First-principles data

ωB97M-V//ωB97X-D3(BJ) gives the OsF4 + F channel of gas-phase OsF5 dissociation (remark: not checked against measurements; a ground state's spin is unsure) an energy required to break the bond at T = 0 K of 3.11 eV.

CCSD(T)//ωB97X-D3(BJ) gives the gas-phase dissociation ZrO → Zr + O (remark: not checked against measurements; some of this molecule's thresholds have a large triples correction; a ground state's spin is unsure; an atom's spin-orbit lowering may be too small) an energy required to break the bond at T = 0 K of 7.83 eV.